{"compound": "Y4Ge5Si2", "space_group": "P2/m, No. 10", "method": "DFT (r2SCAN)", "spectral reflectance R(λ) at 450 nm [%]": 54, "spectral reflectance R(λ) at 550 nm [%]": 58, "spectral reflectance R(λ) at 633 nm [%]": 61, "spectral reflectance R(λ) at 650 nm [%]": 62}
{"compound": "YSrBa2Se4", "space_group": "P2/m, No. 10", "method": "r2SCAN+rVV10", "spectral reflectance R(λ) at 450 nm [%]": 15, "spectral reflectance R(λ) at 550 nm [%]": 11, "spectral reflectance R(λ) at 633 nm [%]": 7, "spectral reflectance R(λ) at 650 nm [%]": 6}
{"compound": "CuNiP", "space_group": "F-43m, No. 216", "method": "DFT (r2SCAN)", "spectral reflectance R(λ) at 450 nm [%]": 30, "spectral reflectance R(λ) at 550 nm [%]": 33, "spectral reflectance R(λ) at 633 nm [%]": 52, "spectral reflectance R(λ) at 650 nm [%]": 58}
{"compound": "Rh6CaSb4", "space_group": "P-6m2, No. 187", "method": "DFT (r2SCAN)", "spectral reflectance R(λ) at 450 nm [%]": 47, "spectral reflectance R(λ) at 550 nm [%]": 52, "spectral reflectance R(λ) at 633 nm [%]": 49, "spectral reflectance R(λ) at 650 nm [%]": 49}
{"compound": "AgBaTe2Se4", "space_group": "I-42m, No. 121", "method": "r2SCAN+rVV10", "spectral reflectance R(λ) at 450 nm [%]": 32, "spectral reflectance R(λ) at 550 nm [%]": 34, "spectral reflectance R(λ) at 633 nm [%]": 40, "spectral reflectance R(λ) at 650 nm [%]": 41}
{"compound": "Ga2PdLa2", "space_group": "C2/m, No. 12", "method": "DFT (r2SCAN)", "spectral reflectance R(λ) at 450 nm [%]": 46, "spectral reflectance R(λ) at 550 nm [%]": 50, "spectral reflectance R(λ) at 633 nm [%]": 51, "spectral reflectance R(λ) at 650 nm [%]": 53}
{"compound": "Sn2Al3AgSc3", "space_group": "P-62m, No. 189", "method": "DFT (r2SCAN)", "spectral reflectance R(λ) at 450 nm [%]": 50, "spectral reflectance R(λ) at 550 nm [%]": 51, "spectral reflectance R(λ) at 633 nm [%]": 56, "spectral reflectance R(λ) at 650 nm [%]": 55}
{"compound": "Zn2Ru5B4", "space_group": "Pbam, No. 55", "method": "DFT (r2SCAN)", "spectral reflectance R(λ) at 450 nm [%]": 48, "spectral reflectance R(λ) at 550 nm [%]": 50, "spectral reflectance R(λ) at 633 nm [%]": 52, "spectral reflectance R(λ) at 650 nm [%]": 52}